Crystal, Space group, Case, Method, Remark, Result
ordered Sn0.4375Ge0.375Si0.1875, "Pm, monoclinic", "V_Ge⁰ center (site 4 of 6), supercell size: 32 atoms, reference: pure elements", PET-MAD-S 1.6 (machine-learned potential), -, energy of formation 0.9 eV
Sb1 Sc4 Te3, "Cmmm, orthorhombic", "V_Sc⁰ center (next to 1 Sb and 5 Te), supercell size: 32 atoms, reference: pure elements", GGA-PBEsol, -, energy of formation 0.5 eV
ordered In0.8Al0.2P0.8Sb0.2, "Cm, monoclinic", "V_In⁰ center (site 2 of 4), supercell size: 30 atoms, reference: pure elements", PET-OMat-S (machine-learned potential), -, energy of formation 3.4 eV
orthorhombic BaSi2, "Pnma, orthorhombic", "Cl_Si center (site 1 of 3), 3.12% Cl-doped", GGA-PBEsol, -, total spin moment m_s of the cell 1 Bohr magnetons; maximum spin magnetic moment on a single atom 0.084 Bohr magnetons
Fe3 Mn1 Si4, "R3, rhombohedral", -, GGA-PBEsol, -, a-axis length 6.245 Å; c-axis lattice parameter 7.658 Å
Cr5 Rh1, "P4/mmm, tetragonal", -, r²SCAN, doubtful, a-axis length 2.967 Å; c-axis lattice parameter 9.011 Å
YNi4Sb2, P42/mnm, "neutral Sb-on-Y antisite, 28-atom cell", r²SCAN, -, density of states N(E) averaged over approximately E_F ± 0.4 eV 0.760 states/eV per atom
Au5 Ca6 Pd1, "C2/m, monoclinic", "Sr_Ca center (next to 6 Au and 2 Pd), on 1 of 18 sublattice sites", GGA-PBEsol, -, density of states N(E) averaged over approximately E_F ± 0.4 eV 0.557 states/eV per atom
Cr1 V5, "P63/mmc, hexagonal", "(10-10) surface, slab thickness = 12.8 Å", HSE, -, density of states N(E) averaged over approximately E_F ± 0.2 eV 0.487 states/eV per atom
Co5 Fe3, "P3m1, trigonal", "(11-20) surface, slab thickness = 6.1 Å", GGA-PBEsol, "doubtful: the cells may differ in a second way, such as a distortion that only some of them made, so their differences needn't come from the stated change", magnetic moment 2.1 μ_B/atom
TaNbVW, F-43m, "(110) surface, 11.2 Å film", HISS+SOC, -, work function φ 4.9 eV
Co2 Fe3 Ni7, "C2, monoclinic", "(001) surface, slab thickness = 12.1 Å", GGA-PBEsol, -, theoretical bandgap 0.0 eV
Cu2SbTe3, Cc, "Cd substituting for Cu (site 1 of 2), 1 in 12", GGA-PBEsol, -, density of states N(E) averaged over approximately E_F ± 0.4 eV 0.435 states/eV per atom
Au1 Ba1 Ge2 Pd1, "Cmme, orthorhombic", "Sr_Ba center, on 1 of 6 sublattice sites", r2SCAN+SOC, -, density of states N(E) averaged over approximately E_F ± 0.4 eV 0.466 states/eV per atom
Al3 Cu2 Ni1 Sc1 Y2, "Amm2, orthorhombic", "Al_i⁰ center, supercell size: 36 atoms", r²SCAN, -, density of states N(E) averaged over approximately E_F ± 0.4 eV 0.571 states/eV per atom
O3 Sn1 Tl2, "Pnma, orthorhombic", "V_Tl⁰ center (4-fold site), supercell size: 48 atoms, reference: pure elements", GGA-PBEsol, -, energy of formation 1.4 eV